{"compound": "WPdNi6", "space_group": "P4/mmm, No. 123", "system": "In at the Pd position, 1-in-4 replacement", "method": "MACE-MPA-0 (machine-learned potential)", "substitution energy E_sub [eV]": -0.49}
{"compound": "Ti2PdSi2", "space_group": "P4/mbm, No. 127", "method": "HSE06", "N(E) within ~0.4 eV of E_F [states/eV per atom]": 0.363}
{"compound": "SrAuAs", "space_group": "I4_1md, No. 109", "system": "(100) facet, 8.8 Å thick layer", "method": "PBEsol+D3(BJ)", "E_vac − E_F [eV]": 3.14}
{"compound": "Na6CdGe2", "space_group": "C2/m, No. 12", "method": "AM05", "N(E) within ~0.4 eV of E_F [states/eV per atom]": 0.186}